Calculated properties

molybdenum disilicide (MoSi2) [No. 139], suspended (101)-oriented film, 0.59 nm in thickness,, 6-atomic-layer slab, both surfaces Si-terminated, unrelaxed spacing of 0.99 Å to the subsurface Mo layer, ordered Cl adlayer (7.4 atoms/nm²) on the top surface, T = 300 K, transport along [010] by DFT-r2SCAN (remark: not checked against measurements; the adsorbed atoms are so close that they probably repel and overlap) -> ballistic Landauer conductance per unit width at μ − EF = -0.2 eV 3.09 G₀/nm, ballistic Landauer conductance per unit width at μ − EF = -0.1 eV 3.19 G₀/nm, ballistic Landauer conductance per unit width at μ − EF = +0.1 eV 3.05 G₀/nm, ballistic Landauer conductance per unit width at μ − EF = +0.2 eV 3.32 G₀/nm
ruthenium aluminide (RuAl) [No. 221], suspended (110)-oriented film, 1.05 nm in thickness,, slab of 5 atomic layers, ordered N adlayer (7.9 atoms/nm²) on the top surface, 300 K, transport along [1-10] by DFT-r2SCAN (remark: not checked against measurements; magnetic here, unlike the bulk, perhaps spuriously; functionals differ widely on its moments) -> G_ball/W 7.26 G₀/nm, Sharvin conductance per unit cross section GSh/A 0.533 ×10¹⁵ S/m², Sharvin conductance per unit area relative to the bulk value 0.392, bulk-normalized conductivity (CRTA, same τ as bulk) 0.214, majority-spin ballistic conductance fraction G_maj/(G_maj + G_min) 44 %, G_bal/G_bal,clean along the same crystal direction 0.582
niobium arsenide (NbAs) [No. 109], suspended (001)-oriented film, 0.59 nm in thickness,, 4 atomic planes, different top and bottom terminations (top: Nb), ordered array of 8.3 H adatoms per nm² on the upper surface, at 300 K, current flow in the poorer-conducting in-plane ⟨100⟩ direction by DFT-r2SCAN (remark: not checked against measurements; magnetic here, unlike the bulk, perhaps spuriously; functionals differ widely on its moments; very sensitive to the Fermi level) -> ballistic Landauer conductance per unit width at μ − EF = -0.2 eV 3.42 G₀/nm, ballistic Landauer conductance per unit width at μ − EF = -0.1 eV 3.01 G₀/nm, ballistic Landauer conductance per unit width at μ − EF = +0.1 eV 1.60 G₀/nm, ballistic Landauer conductance per unit width at μ − EF = +0.2 eV 2.09 G₀/nm
elemental silver (Ag) [No. 225], suspended (100)-oriented film, 1.23 nm in thickness,, conduction along [001] at 300 K, 6 atomic planes thick by PBEsol + non-self-consistent spin-orbit coupling on rescaled r2SCAN geometries (remark: not checked against measurements) -> G_ball/W 12.5 G₀/nm, Sharvin conductance per unit cross section GSh/A 0.795 ×10¹⁵ S/m², Sharvin conductance per unit area relative to the bulk value 0.914, bulk-normalized conductivity (CRTA, same τ as bulk) 0.865
Ir [Fm-3m], free-standing 0.77 nm thick (100) film, 4 atomic layers, with 6.7 F atoms/nm² adsorbed in an ordered layer on the top face, 300 K, current along [011] by PBEsol + non-self-consistent spin-orbit coupling on rescaled r2SCAN geometries (remark: not checked against measurements) -> G_ball/W 12.7 G₀/nm, Sharvin conductance per unit cross section GSh/A 1.29 ×10¹⁵ S/m², Sharvin conductance per unit area relative to the bulk value 0.664, bulk-normalized conductivity (CRTA, same τ as bulk) 0.353, G_bal/G_bal,clean along the same crystal direction 0.690
NiSi [Pnma], free-standing 0.84 nm thick (001) film, 12 atomic layers, both faces Si-terminated and cut 0.59 Å above the next Ni layer, with 5.9 O atoms/nm² adsorbed in an ordered layer on the top face, 300 K, current along [100] by PBEsol on rescaled r2SCAN geometries (remark: not checked against measurements) -> ballistic Landauer conductance per unit width at μ − EF = -0.2 eV 4.06 G₀/nm, ballistic Landauer conductance per unit width at μ − EF = -0.1 eV 4.39 G₀/nm, ballistic Landauer conductance per unit width at μ − EF = +0.1 eV 5.05 G₀/nm, ballistic Landauer conductance per unit width at μ − EF = +0.2 eV 5.52 G₀/nm
osmium (Os) [No. 194], suspended (0001)-oriented film, 1.51 nm in thickness,, conduction along [1-100] at 300 K, 7 atomic planes thick by RPBE on rescaled r2SCAN geometries (remark: not checked against measurements) -> ballistic Landauer conductance per unit width at μ − EF = -0.2 eV 25.2 G₀/nm, ballistic Landauer conductance per unit width at μ − EF = -0.1 eV 25.3 G₀/nm, ballistic Landauer conductance per unit width at μ − EF = +0.1 eV 26.7 G₀/nm, ballistic Landauer conductance per unit width at μ − EF = +0.2 eV 26.5 G₀/nm
scandium trialuminide (Al3Sc) [No. 221], suspended (100)-oriented film, 0.61 nm in thickness,, 3 atomic layers thick, Al-terminated top and bottom, current in the [010] direction at 300 K by DFT-r2SCAN (remark: not checked against measurements) -> ballistic Landauer conductance per unit width at μ − EF = -0.2 eV 8.18 G₀/nm, ballistic Landauer conductance per unit width at μ − EF = -0.1 eV 6.93 G₀/nm, ballistic Landauer conductance per unit width at μ − EF = +0.1 eV 4.29 G₀/nm, ballistic Landauer conductance per unit width at μ − EF = +0.2 eV 3.99 G₀/nm
titanium monosilicide (TiSi) [No. 62], suspended (010)-oriented film, 0.54 nm in thickness,, conduction along [100] at 300 K, 3 atomic planes thick by PBEsol on rescaled r2SCAN geometries (remark: not checked against measurements) -> ballistic Landauer conductance per unit width at μ − EF = -0.2 eV 2.93 G₀/nm, ballistic Landauer conductance per unit width at μ − EF = -0.1 eV 1.90 G₀/nm, ballistic Landauer conductance per unit width at μ − EF = +0.1 eV 1.92 G₀/nm, ballistic Landauer conductance per unit width at μ − EF = +0.2 eV 2.47 G₀/nm
tungsten carbide (WC) [No. 187], suspended (11-20)-oriented film, 0.73 nm in thickness,, conduction along [1-100] at 300 K, 5 atomic planes thick by PBEsol + non-self-consistent spin-orbit coupling on rescaled r2SCAN geometries (remark: not checked against measurements; functionals differ widely on its moments) -> G_ball/W 2.99 G₀/nm, Sharvin conductance per unit cross section GSh/A 0.319 ×10¹⁵ S/m², Sharvin conductance per unit area relative to the bulk value 1.07, bulk-normalized conductivity (CRTA, same τ as bulk) 0.557
ZrN [Fm-3m], free-standing 0.92 nm thick (100) film, 4 atomic layers, 300 K, current along [011] by DFT-r2SCAN (remark: not checked against measurements) -> ballistic Landauer conductance per unit width at μ − EF = -0.2 eV 11.1 G₀/nm, ballistic Landauer conductance per unit width at μ − EF = -0.1 eV 12.0 G₀/nm, ballistic Landauer conductance per unit width at μ − EF = +0.1 eV 13.2 G₀/nm, ballistic Landauer conductance per unit width at μ − EF = +0.2 eV 13.9 G₀/nm
NiAl [Pm-3m], free-standing 0.61 nm thick (110) film, 3 atomic layers, with 8.6 Cl atoms/nm² adsorbed in an ordered layer on the top face, 300 K, current along [001] by RPBE on rescaled r2SCAN geometries (remark: not checked against measurements; the adsorbed atoms are so close that they probably repel and overlap) -> ballistic Landauer conductance per unit width at μ − EF = -0.2 eV 6.55 G₀/nm, ballistic Landauer conductance per unit width at μ − EF = -0.1 eV 6.06 G₀/nm, ballistic Landauer conductance per unit width at μ − EF = +0.1 eV 6.54 G₀/nm, ballistic Landauer conductance per unit width at μ − EF = +0.2 eV 6.73 G₀/nm
molybdenum phosphide (MoP) [No. 187], suspended (0001)-oriented film, 1.75 nm in thickness,, 11 atomic layers thick, Mo-terminated top and bottom, current in the [11-20] direction at 300 K by PBEsol + non-self-consistent spin-orbit coupling on rescaled r2SCAN geometries (remark: not checked against measurements) -> ballistic Landauer conductance per unit width at μ − EF = -0.2 eV 15.2 G₀/nm, ballistic Landauer conductance per unit width at μ − EF = -0.1 eV 14.2 G₀/nm, ballistic Landauer conductance per unit width at μ − EF = +0.1 eV 12.8 G₀/nm, ballistic Landauer conductance per unit width at μ − EF = +0.2 eV 13.1 G₀/nm
Al [Fm-3m], free-standing 1.15 nm thick (111) film, 5 atomic layers, with 7.3 H atoms/nm² adsorbed in an ordered layer on the top face, 300 K, current along [10-1] by DFT-r2SCAN (remark: not checked against measurements; the adsorbed layer is unstable against desorbing as molecules) -> G_ball/W 15.3 G₀/nm, Sharvin conductance per unit cross section GSh/A 1.03 ×10¹⁵ S/m², Sharvin conductance per unit area relative to the bulk value 0.749, bulk-normalized conductivity (CRTA, same τ as bulk) 0.506, G_bal/G_bal,clean along the same crystal direction 0.745
RuSi [Pm-3m], free-standing 0.42 nm thick (111) film, 5 atomic layers, both faces Si-terminated, 300 K, current along [10-1] by RPBE on rescaled r2SCAN geometries (remark: not checked against measurements) -> ballistic Landauer conductance per unit width at μ − EF = -0.2 eV 3.88 G₀/nm, ballistic Landauer conductance per unit width at μ − EF = -0.1 eV 4.15 G₀/nm, ballistic Landauer conductance per unit width at μ − EF = +0.1 eV 5.03 G₀/nm, ballistic Landauer conductance per unit width at μ − EF = +0.2 eV 4.15 G₀/nm
tungsten disilicide (WSi2) [No. 139], suspended (110)-oriented film, 1.14 nm in thickness,, conduction along [1-10] at 300 K, 5 atomic planes thick by PBEsol on rescaled r2SCAN geometries (remark: not checked against measurements) -> G_ball/W 6.94 G₀/nm, Sharvin conductance per unit cross section GSh/A 0.474 ×10¹⁵ S/m², Sharvin conductance per unit area relative to the bulk value 3.45, bulk-normalized conductivity (CRTA, same τ as bulk) 1.95
tungsten (W) [No. 229], suspended (110)-oriented film, 4.04 nm in thickness,, conduction along [1-1-1] at 300 K, 18 atomic planes thick by PBEsol + non-self-consistent spin-orbit coupling on rescaled r2SCAN geometries (remark: not checked against measurements) -> G_ball/W 47.1 G₀/nm, Sharvin conductance per unit cross section GSh/A 0.908 ×10¹⁵ S/m², Sharvin conductance per unit area relative to the bulk value 1.04, bulk-normalized conductivity (CRTA, same τ as bulk) 0.923
Rh [Fm-3m], free-standing 0.4 nm thick (110) film, 3 atomic layers, 300 K, current along [1-10] by PBEsol on rescaled r2SCAN geometries (remark: not checked against measurements; functionals differ widely on its moments) -> G_ball/W 9.81 G₀/nm, Sharvin conductance per unit cross section GSh/A 1.90 ×10¹⁵ S/m², Sharvin conductance per unit area relative to the bulk value 0.815, bulk-normalized conductivity (CRTA, same τ as bulk) 0.634, majority-spin ballistic conductance fraction G_maj/(G_maj + G_min) 53 %
cobalt disilicide (CoSi2) [No. 225], suspended (111)-oriented film, 2.97 nm in thickness,, atomic layers: 29, termination: Si on both faces, as-cut spacing to next Si layer: 1.53 Å, temperature: 300 K, transport direction: [1-21] by RPBE on rescaled r2SCAN geometries (remark: not checked against measurements) -> G_ball/W 28.3 G₀/nm, Sharvin conductance per unit cross section GSh/A 0.729 ×10¹⁵ S/m², Sharvin conductance per unit area relative to the bulk value 0.914, bulk-normalized conductivity (CRTA, same τ as bulk) 0.737
Pt [Fm-3m], free-standing 1.36 nm thick (111) film, 6 atomic layers, 300 K, current along [10-1] by r2SCAN on rescaled PBEsol geometries (remark: not checked against measurements) -> ballistic Landauer conductance per unit width at μ − EF = -0.2 eV 33.8 G₀/nm, ballistic Landauer conductance per unit width at μ − EF = -0.1 eV 33.3 G₀/nm, ballistic Landauer conductance per unit width at μ − EF = +0.1 eV 27.2 G₀/nm, ballistic Landauer conductance per unit width at μ − EF = +0.2 eV 23.9 G₀/nm
CoAl [Pm-3m], free-standing 1.84 nm thick (100) film, 13 atomic layers, both faces Al-terminated, 300 K, current along [011] by RPBE on rescaled PBEsol geometries (remark: not checked against measurements) -> ballistic Landauer conductance per unit width at μ − EF = -0.2 eV 11.7 G₀/nm, ballistic Landauer conductance per unit width at μ − EF = -0.1 eV 11.4 G₀/nm, ballistic Landauer conductance per unit width at μ − EF = +0.1 eV 14.1 G₀/nm, ballistic Landauer conductance per unit width at μ − EF = +0.2 eV 18.3 G₀/nm
Au [Fm-3m], free-standing 0.44 nm thick (110) film, 3 atomic layers, 300 K, current along [1-10] by RPBE on rescaled r2SCAN geometries (remark: not checked against measurements) -> ballistic Landauer conductance per unit width at μ − EF = -0.2 eV 5.33 G₀/nm, ballistic Landauer conductance per unit width at μ − EF = -0.1 eV 5.45 G₀/nm, ballistic Landauer conductance per unit width at μ − EF = +0.1 eV 5.66 G₀/nm, ballistic Landauer conductance per unit width at μ − EF = +0.2 eV 5.77 G₀/nm
titanium mononitride (TiN) [No. 225], suspended (100)-oriented film, 0.64 nm in thickness,, slab of 3 atomic layers, ordered H adlayer (5.6 atoms/nm²) on the top surface, 300 K, transport along [011] by RPBE on rescaled r2SCAN geometries (remark: not checked against measurements) -> G_ball/W 7.53 G₀/nm, Sharvin conductance per unit cross section GSh/A 0.909 ×10¹⁵ S/m², Sharvin conductance per unit area relative to the bulk value 0.739, bulk-normalized conductivity (CRTA, same τ as bulk) 0.673, G_bal/G_bal,clean along the same crystal direction 0.781
dinickel silicide (Ni2Si) [No. 62], suspended (100)-oriented film, 0.49 nm in thickness,, atomic layers: 12, termination: Ni on both faces, as-cut spacing to next Ni layer: 0.63 Å, temperature: 300 K, transport direction: [010] by RPBE on rescaled r2SCAN geometries (remark: not checked against measurements) -> ballistic Landauer conductance per unit width at μ − EF = -0.2 eV 5.95 G₀/nm, ballistic Landauer conductance per unit width at μ − EF = -0.1 eV 5.03 G₀/nm, ballistic Landauer conductance per unit width at μ − EF = +0.1 eV 4.93 G₀/nm, ballistic Landauer conductance per unit width at μ − EF = +0.2 eV 4.92 G₀/nm
IrAl [Pm-3m], free-standing 1.91 nm thick (110) film, 9 atomic layers, 300 K, current along [001] by PBEsol on rescaled r2SCAN geometries (remark: not checked against measurements) -> ballistic Landauer conductance per unit width at μ − EF = -0.2 eV 13.6 G₀/nm, ballistic Landauer conductance per unit width at μ − EF = -0.1 eV 12.7 G₀/nm, ballistic Landauer conductance per unit width at μ − EF = +0.1 eV 11.6 G₀/nm, ballistic Landauer conductance per unit width at μ − EF = +0.2 eV 11.1 G₀/nm
rhodium aluminide (RhAl) [No. 221], suspended (111)-oriented film, 3.01 nm in thickness,, 35 atomic layers thick, Al-terminated top and bottom, current in the [10-1] direction at 300 K by PBEsol + non-self-consistent spin-orbit coupling on rescaled r2SCAN geometries (remark: not checked against measurements) -> G_ball/W 14.6 G₀/nm, Sharvin conductance per unit cross section GSh/A 0.376 ×10¹⁵ S/m², Sharvin conductance per unit area relative to the bulk value 0.893, bulk-normalized conductivity (CRTA, same τ as bulk) 0.681
tantalum arsenide (TaAs) [No. 109], suspended (001)-oriented film, 1.76 nm in thickness,, 12-atomic-layer slab, asymmetrically terminated, topmost layer Ta, 300 K, J ∥ lower-σ in-plane <100> axis by DFT-r2SCAN (remark: not checked against measurements; magnetic here, unlike the bulk, perhaps spuriously) -> G_ball/W 5.29 G₀/nm, Sharvin conductance per unit cross section GSh/A 0.233 ×10¹⁵ S/m², Sharvin conductance per unit area relative to the bulk value 5.71, bulk-normalized conductivity (CRTA, same τ as bulk) 3.89, majority-spin ballistic conductance fraction G_maj/(G_maj + G_min) 46 %
Mo [Im-3m], free-standing 2.23 nm thick (110) film, 10 atomic layers, 300 K, current along [1-1-1] by PBEsol + non-self-consistent spin-orbit coupling on rescaled r2SCAN geometries (remark: not checked against measurements) -> G_ball/W 37.6 G₀/nm, Sharvin conductance per unit cross section GSh/A 1.32 ×10¹⁵ S/m², Sharvin conductance per unit area relative to the bulk value 1.03, bulk-normalized conductivity (CRTA, same τ as bulk) 0.872
titanium disilicide (TiSi2) [No. 70], suspended (001)-oriented film, 0.64 nm in thickness,, short axis a, long axis c, 3 layers of atoms, ordered O adsorption on the top surface only, areal density 5.1 at./nm², temperature 300 K, transport direction [1-10] by PBEsol on rescaled r2SCAN geometries (remark: not checked against measurements) -> G_ball/W 2.55 G₀/nm, Sharvin conductance per unit cross section GSh/A 0.310 ×10¹⁵ S/m², Sharvin conductance per unit area relative to the bulk value 0.496, bulk-normalized conductivity (CRTA, same τ as bulk) 0.187, G_bal/G_bal,clean along the same crystal direction 0.609
Ta [Im-3m], free-standing 3.04 nm thick (110) film, 13 atomic layers, 300 K, current along [1-1-1] by DFT-r2SCAN (remark: not checked against measurements; a lower magnetic state may have been missed) -> ballistic Landauer conductance per unit width at μ − EF = -0.2 eV 60.1 G₀/nm, ballistic Landauer conductance per unit width at μ − EF = -0.1 eV 57.7 G₀/nm, ballistic Landauer conductance per unit width at μ − EF = +0.1 eV 51.4 G₀/nm, ballistic Landauer conductance per unit width at μ − EF = +0.2 eV 49.2 G₀/nm
tantalum mononitride (TaN) [No. 187], suspended (10-10)-oriented film, 0.51 nm in thickness,, Ta-terminated upper face, dissimilar lower face, 4 atomic layers, I ∥ [1-210] at 300 K by DFT-r2SCAN (remark: not checked against measurements; a lower magnetic state may have been missed) -> ballistic Landauer conductance per unit width at μ − EF = -0.2 eV 6.23 G₀/nm, ballistic Landauer conductance per unit width at μ − EF = -0.1 eV 5.61 G₀/nm, ballistic Landauer conductance per unit width at μ − EF = +0.1 eV 5.10 G₀/nm, ballistic Landauer conductance per unit width at μ − EF = +0.2 eV 5.47 G₀/nm
copper (Cu) [No. 225], suspended (100)-oriented film, 0.89 nm in thickness,, conduction along [011] at 300 K, 5 atomic planes thick by RPBE on rescaled r2SCAN geometries (remark: not checked against measurements) -> ballistic Landauer conductance per unit width at μ − EF = -0.2 eV 12.2 G₀/nm, ballistic Landauer conductance per unit width at μ − EF = -0.1 eV 12.1 G₀/nm, ballistic Landauer conductance per unit width at μ − EF = +0.1 eV 13.2 G₀/nm, ballistic Landauer conductance per unit width at μ − EF = +0.2 eV 13.6 G₀/nm